{"formula": "Cl-terminated Si(100)-(2×1) (one Cl per dimer atom)", "case": "etch step (*Si)2(*SiCl)SiCl + CF2(g) → (*Si)(*SiCl)SiCl-CF2-*Si (CF2 inserting into the Si-Si back bond), 1.18 nm² supercell", "xc": "r²SCAN+rVV10", "ΔE_ZPE, adsorbed reactant to TS [eV]": 0.05, "zero-point vibrational energy (ZPVE) contribution to the transition state energy relative to isolated reactants [eV]": 0.06, "zero-point energy correction to the adsorption energy prior to reaction [eV]": 0.01, "ZPE correction to the reaction energy (separated reactants → product) [eV]": 0.10}